compound	case	theory	remark	¹⁷O quadrupole coupling constant (C_Q) [MHz]
am-InGaZnO4	O atom (bonded to 1 In, 1 Ga and 2 Zn; 2.68 Å from the defect) at an O vacancy holding one H (charge -1; as H on metal; the missing O was bonded to 1 In and 2 Zn; nearest metals Zn at 1.9 Å, In at 2.2 Å, Zn at 2.4 Å, Ga at 3.0 Å and Zn at 3.5 Å)	HSE06 on r2SCAN geometries	such values missed their lab check; a learned potential made the glass; metals trap two of the electrons, and in HSE06 such forms are almost never as stable as charge +1	-3.12